At the SevenNet-0 (machine-learned potential) level, rhombohedral Sr3TaNbO8 (R3m, #160) (remark: doubtful: the cell and its end members may not have kept one structure) shows a ΔH_mix relative to Sr3Ta2O8 (R-3m) and Sr3Nb2O8 (R-3m) of -0.059 meV/atom.